Within DFT (PBE), Ni2Ga3 (space group No. 164) is found to have a DOS within ~0.2 eV of EF of 0.304 states/eV per atom.
In2B3N3As2 (space group No. 160) (pressurized to 6 GPa) was studied in vdW-DF-cx (remark: doubtful), where its DOS within ~0.2 eV of EF equals 0.161 states/eV per atom.
Within DFT (r2SCAN), HfWCN (space group R3m) (at 5 GPa) is found to have a DOS within ~0.2 eV of EF of 0.292 states/eV per atom and a Fermi-surface average of vF of 6.811 10⁵ m/s.
Within DFT (PBE), corundum vanadium sesquioxide (space group No. 167) (shear strain of +1.5% between the [11-20] and [1-100] directions) (remark: doubtful) is found to have a DOS within ~0.2 eV of EF of 0.262 states/eV per atom and a spin polarization around the Fermi energy of 33.98 %.
Within DFT (PBE), Co2PtPd2Si5 (space group P4mm) is found to have a DOS within ~0.2 eV of EF of 0.500 states/eV per atom.
PdHf2 (space group Fm-3m) (on the lattice of PdAl2) was studied in DFT (PBEsol), where its DOS within ~0.2 eV of EF equals 1.125 states/eV per atom and its Fermi-surface average of vF equals 4.158 10⁵ m/s.
TiNbRu4RhAl3 (space group No. 38) was studied in LDA (VWN), where its DOS within ~0.2 eV of EF equals 0.403 states/eV per atom.
Within PBE+D3(BJ), CuGaOSe (space group No. 25) (pressurized to 2 GPa) is found to have a DOS within ~0.2 eV of EF of 0.488 states/eV per atom.